First-principles data

Task: estimate the HSE result for a pair made of the Mg vacancy and Al at the Mg position in B1 MgO.
Answer: transition level above valence band (+2/+1) 0.03 eV, transition level below conduction band (+2/+1) 6.51 eV, transition level above valence band (+1/0) 0.46 eV, transition level below conduction band (+1/0) 6.08 eV, transition level above valence band (0/-1) 0.74 eV and transition level below conduction band (0/-1) 5.80 eV

Task: estimate the r²SCAN result for the Ba₂CoCu₂O₇Y (001) surface (Pmmm, orthorhombic) (top layer Cu, then 2 O and, on the other side, top layer Ba, then O).
Answer: mean surface energy 0.93 J/m² and mean tensile surface stress averaged over directions 1.1 N/m